{"formula": "Cl3 Hg1 Tl1", "sg": "#62", "case": "(101) surface plane", "xc": "r2SCAN+rVV10", "surface energy σ [J/m2]": 0.32}
{"formula": "Ca1 Ir2 Zr2", "sg": "#139", "case": "(114) surface plane", "xc": "r²SCAN", "surface energy σ [J/m2]": 1.21}
{"formula": "antifluorite Li2O", "case": "(111) surface plane", "xc": "r2SCAN+rVV10", "surface energy σ [J/m2]": 0.76}
{"formula": "Mn2 Pd3", "sg": "#65", "case": "(100) surface plane", "xc": "r²SCAN", "surface energy σ [J/m2]": 1.74}
{"formula": "ZrZn", "sg": "Pm-3m", "case": "(111) surface", "xc": "DFT-LDA", "surface energy σ [J/m2]": 2.08}
{"formula": "Pd5 Sr1", "sg": "#191", "case": "(10-10) surface plane", "xc": "DFT-LDA", "surface energy σ [J/m2]": 1.61}
{"formula": "Cu1 In3 Sb2 Te2", "sg": "#115", "case": "(001) surface plane", "xc": "r2SCAN+rVV10", "surface energy σ [J/m2]": 0.37}
{"formula": "As1 Sc2 Si1", "sg": "#63", "case": "(010) surface plane", "xc": "r²SCAN", "surface energy σ [J/m2]": 0.80}
{"formula": "Ga1 In1 O5 Zn2", "sg": "#194", "case": "(21-30) surface plane", "xc": "r²SCAN", "surface energy σ [J/m2]": 1.20}
{"formula": "BaAg4Ga2", "sg": "Cmmm", "case": "(130) surface", "xc": "r²SCAN", "surface energy σ [J/m2]": 0.77}
{"formula": "C1 Cu1 Nb2 S2", "sg": "#156", "case": "(10-12) surface plane", "xc": "GGA-PBEsol", "surface energy σ [J/m2]": 1.00}
{"formula": "O6 Sr3 W1", "sg": "#148", "case": "(11-20) surface plane", "xc": "r²SCAN", "surface energy σ [J/m2]": 0.87}
{"formula": "Fe1 Pd4", "sg": "#87", "case": "(121) surface plane", "xc": "r²SCAN", "surface energy σ [J/m2]": 1.52}
{"formula": "HfTiO4", "sg": "P21212", "case": "(101) surface", "xc": "r2SCAN+rVV10", "surface energy σ [J/m2]": 1.47}
{"formula": "Ce1 Co3 Cu2", "sg": "#191", "case": "(20-21) surface plane", "xc": "RPBE", "surface energy σ [J/m2]": 1.37}
{"formula": "C1 Si2 Th1 W2", "sg": "#123", "case": "(001) surface plane", "xc": "r2SCAN+rVV10", "surface energy σ [J/m2]": 1.99}